r²SCAN gives Te on the S site (Te_S) (site 1 of 3) in a sheet of Pt2S3Se (5.56% Te doping) (remark: doubtful) an electron affinity χ of 4.41 eV.
r2SCAN+rVV10 predicts that Al on the Ga site (Al_Ga) in tetragonal Ga2Cu2NiPdZr2 in P-4m2, tetragonal (1 out of 8) has a substitutional energy of -0.24 eV.
r²SCAN gives a neutral native Al interstitial (Al_i) in tetragonal Al2Ga5InN8 in P-42m, tetragonal (32 atoms/cell) a max. displacement of host atoms of 0.867 Å.
r2SCAN+D3(BJ) gives Sb on the Zr site (Sb_Zr) in 1T-zirconium ditelluride (1 out of 9) a substitutional energy of 3.28 eV.
Stillinger-Weber (force field) gives Hg2Zn5Cd3S2Te8 in P1 a compression modulus of 57 GPa.
HSE gives Br on the S site (Br_S) (site 2 of 3) in orthorhombic AlNaP2S6 in Fdd2, orthorhombic (1 out of 24) an a of 8.180 Å, a b-axis lattice constant of 11.19 Å, a c lattice constant of 21.16 Å and a change in cell volume per atom of 1.069 %.
WC predicts that Ruddlesden-Popper ZrBa2O4 (100) in I4/mmm, tetragonal (6.3 Å thin film) has an electron affinity χ of 0.31 eV.
PET-OMAD-S+D3(BJ) (machine-learned potential) gives orthorhombic AgScSrSeTe2 (110) in Cmcm, orthorhombic (8.1 Å thin film) a surface formation energy of 0.93 J/m2.
SOGGA11 gives neutral antisite Co on the Ir sublattice (Co_Ir) in tetragonal CoIrW2 in P4/mmm, tetragonal (32 atoms/cell) a DOS within ~0.4 eV of EF of 0.644 states/eV per atom.
MVS predicts that a sheet of MgSn3O4 in C2/m (2 layers) has an ionization potential of 4.91 eV.
r2SCAN+SOC gives a neutral missing Pt atom (v_Pt) (site 1 of 5) in tetragonal PdPt14Ru in P4/mmm, tetragonal (relative to the pure elements, supercell of 32 atoms) (remark: doubtful: it includes the strain energy of another functional's geometry) a defect formation energy of 0.52 eV.
r²SCAN gives monoclinic VTaN in Cm, monoclinic a density ρ of 11.39 g/cm³, an average nearest-neighbor distance of 2.032 Å, an a of 5.109 Å, a b-axis lattice constant of 8.844 Å, a c lattice constant of 4.762 Å and an angle between the a and c axes of the conventional cell of 90.50 °.
optB88-vdW predicts that monoclinic PdIrSi2 (110) in P2_1/m, monoclinic (8.8 Å thin film) has a DOS within ~0.2 eV of EF of 0.436 states/eV per atom.
DFT-LDA gives tetragonal Fe2La3B2N3 (100) in I4/mmm, tetragonal (5.5 Å thin film) a net magnetic moment μ of 0.43 μ_B/atom.
r²SCAN gives Hg on the Ga site (Hg_Ga) in rhombohedral GaCr3N in R-3m, rhombohedral (1 out of 7) a substitutional energy of 1.44 eV.
HSE gives Sb on the Pt site (Sb_Pt) in a sheet of PtSnHfS6 (1 out of 4) a theoretical largest eigenvalue gap in the neighborhood of the Fermi level of 0.898 eV and a maximum local spin moment of 0.143 μB.